Calculated properties

With DFT (LDA), we obtain for the germanium-I(111) surface (16.4 Å film, hydrogen-capped) a surface energy γ relative to the bulk crystal and gas-phase H2 of 0.172 J/m2. With DFT-r2SCAN, we obtain for the orthorhombic SiGe(010) surface (space group Ama2) (11.1 Å film, hydrogen-capped) a surface energy γ relative to the bulk crystal and gas-phase H2 of 0.562 J/m2. Calculations on the (10-11) face of hexagonal diamond (carbon) (4.8 Å film, hydrogen-capped) with optB88-vdW (remark: doubtful: it includes the strain energy of another functional's geometry) yield a surface energy γ relative to the bulk crystal and gas-phase H2 of -0.658 J/m2. With DFT-r2SCAN, we obtain for the 3C-carborundum(110) surface (space group F-43m) (9.2 Å film, hydrogen-capped) a surface energy γ relative to the bulk crystal and gas-phase H2 of -0.066 J/m2.